| Compound | Space group | expt. | Method | Result |
|---|---|---|---|---|
| monoclinic Ca3LaGaSb4 | P2_1/c, No. 14 | - | r2SCAN meta-GGA | volumetric mass density 4.80 g/cc; energy relative to competing phases 16 meV per atom; cohesive energy of the solid 3.67 eV per atom; electronic DOS g(E_F) 0.01 per eV per atom |
| monoclinic BiTeS4 | C2, No. 5 | - | r2SCAN+rVV10 | volumetric mass density 5.17 g/cc; energy relative to competing phases 38 meV per atom; cohesive energy of the solid 3.04 eV per atom |
| orthorhombic Sr4NiO5 | Pmmn, No. 59 | - | r2SCAN+U | volumetric mass density 5.29 g/cc; energy relative to competing phases 31 meV per atom |
| tetragonal BaSe2S | P-42_1m, No. 113 | - | r2SCAN+rVV10 | volumetric mass density 4.96 g/cc; energy relative to competing phases 52 meV per atom; cohesive energy of the solid 3.91 eV per atom |
| LaRhS3 | Pnma | - | r2SCAN meta-GGA | volumetric mass density 5.73 g/cc; energy relative to competing phases 8 meV per atom; cohesive energy of the solid 5.21 eV per atom |
| orthorhombic ZrOsB4 | Pbam, No. 55 | - | r2SCAN meta-GGA | volumetric mass density 9.34 g/cc; energy relative to competing phases 80 meV per atom; cohesive energy of the solid 7.00 eV per atom; electronic DOS g(E_F) 0.21 per eV per atom |
| rhombohedral Ra5Pb2Po2Te2 | R-3m, No. 166 | - | r2SCAN meta-GGA | volumetric mass density 7.13 g/cc; energy relative to competing phases 31 meV per atom; cohesive energy of the solid 3.48 eV per atom; electronic DOS g(E_F) 0.04 per eV per atom |
| Ag2GaIO6 | R-3 | - | r2SCAN+rVV10 | volumetric mass density 7.52 g/cc; energy relative to competing phases 123 meV per atom; cohesive energy of the solid 3.45 eV per atom |
| rhombohedral Rb3Ag3Bi2 | R-3m, No. 166 | - | r2SCAN meta-GGA | volumetric mass density 5.89 g/cc; energy relative to competing phases -3 meV per atom; cohesive energy of the solid 2.25 eV per atom |
| orthorhombic FeCo2Pd3 | Cmmm, No. 65 | - | r2SCAN meta-GGA | volumetric mass density 10.20 g/cc; energy relative to competing phases 81 meV per atom; cohesive energy of the solid 4.43 eV per atom; electronic DOS g(E_F) 0.62 per eV per atom |
| LiNO3 | P6122 | LiNO3 (R-3c): density 2.38 g/cm³ (given as specific gravity) | r2SCAN meta-GGA | volumetric mass density 1.33 g/cc; energy relative to competing phases 60 meV per atom; cohesive energy of the solid 3.95 eV per atom |
| Sr2Mg3O5 | C2/m | - | r2SCAN meta-GGA | volumetric mass density 4.39 g/cc; energy relative to competing phases 88 meV per atom; cohesive energy of the solid 5.18 eV per atom |
| orthorhombic HfFe2Si2 | Pbcm, No. 57 | - | r2SCAN meta-GGA | volumetric mass density 8.75 g/cc; energy relative to competing phases -14 meV per atom; cohesive energy of the solid 5.54 eV per atom; electronic DOS g(E_F) 0.49 per eV per atom |
| tetragonal Ir2MnSn | P4/mmm, No. 123 | - | r2SCAN meta-GGA | volumetric mass density 14.97 g/cc; energy relative to competing phases 63 meV per atom; cohesive energy of the solid 5.48 eV per atom; electronic DOS g(E_F) 0.33 per eV per atom |
| orthorhombic SrV4Si2 | Cmmm, No. 65 | - | r2SCAN meta-GGA | volumetric mass density 4.51 g/cc; cohesive energy of the solid 4.40 eV per atom; electronic DOS g(E_F) 0.933 per eV per atom |
| orthorhombic SrW4Ge | Pmma, No. 51 | - | r2SCAN meta-GGA | volumetric mass density 12.22 g/cc; energy relative to competing phases 91 meV per atom; cohesive energy of the solid 6.41 eV per atom; electronic DOS g(E_F) 0.50 per eV per atom |